First-principles data

Formula; Space group; System; Theory; Formation energy from the elements [eV per atom]
KBaBi2O6; I-42m, tetragonal; -; r2SCAN; -1.65
Ru5Rh3; Pmm2; -; r²SCAN+rVV10; 0.00
FeSb4; C2/m, monoclinic; NSP calculation; r2SCAN; 0.12
La2SnO5; Pnma, orthorhombic; -; HSE06; -2.88